Calculated properties

With PBEsol ΔSCF on r2SCAN+rVV10 geometries, we obtain for a surface Si atom (bonded to H and 3 Si; 1.3 Å below the adsorbate-free surface's top heavy atom) beside reacted NF3 (split into FN (on Si) and 2 × F (on Si)) on (2×1)-reconstructed Si(100) surface with each dimer atom capped by one H (adsorbate coverage of 0.85 per nm²) (remark: other products may be lower) a Si 2p3/2 core-electron binding energy (CEBE) from the adsorbate-free substrate's vacuum level on a scale anchored to one measured line of 103.77 eV and a Si 2p3/2 CLS relative to the substrate component of -0.22 eV. Calculations on a surface Si atom (bonded to F and 2 O, and to O of the adsorbate; 1.2 Å below the adsorbate-free surface's top heavy atom) beside reacted butanal (inserted into a surface Si-O bond) on F/a-SiO2 at 4.1 F atoms nm⁻² (adsorbate coverage of 0.69 per nm²) with PBEsol ΔSCF on r2SCAN+rVV10 geometries (remark: its lab check passed, but had no case like this; one small patch, and a learned potential made the glass; the surface is metastable, as it has a lower form; other products may be lower) yield a Si 2p3/2 core-electron binding energy (CEBE) from the adsorbate-free substrate's vacuum level on a scale anchored to one measured line of 109.16 eV and a Si 2p3/2 CLS relative to the substrate component of -0.09 eV.